Simulation summary

- trigonal K2AgF3 [P-3m1, no. 164]: DFT-PBEsol formation energy -2.09 eV/atom
- monoclinic TaCo [P21/m, no. 11]: DFT-PBEsol (remark: doubtful: it relaxed to a cell whose proportions differ from the given one's by over 8%) formation energy -0.26 eV/atom
- tetragonal Co4PtNi4 [I4/mmm, no. 139]: SevenNet-l3i5 (machine-learned potential) formation energy -0.09 eV/atom
- orthorhombic Mn3Co2PtRu2 [Fmm2, no. 42]: DFT-PBEsol (remark: not the ground state) formation energy 0.02 eV/atom
- Ta2NbB6 [R-3m]: PET-OMat-S (machine-learned potential) formation energy -0.66 eV/atom
- triclinic MnAu2Ag6 [P-1, no. 2]: DFT-HSE06 (remark: doubtful: it includes the strain energy of another functional's geometry) formation energy -0.06 eV/atom
- Cr2Ir3Zn [P4/mmm]: DFT-PBEsol formation energy -0.21 eV/atom
- tetragonal MgHfPtZn [P42/mmc, no. 131]: DFT-HSE06 formation energy -0.66 eV/atom
- rhombohedral ordered W0.5Mo0.5O3 [R3m, no. 160]: DFT (LDA) (remark: doubtful: it includes the strain energy of another functional's geometry) formation energy -2.37 eV/atom
- orthorhombic Sn2SiGeO8 [Pmma, no. 51]: DFT-r2SCAN formation energy -2.04 eV/atom
- trigonal In2B2Sb3As [P3m1, no. 156]: vdW-DF-cx formation energy 0.35 eV/atom
- tetragonal Ba5Bi2O2 [P4/mmm, no. 123]: MS-B86bl formation energy -1.66 eV/atom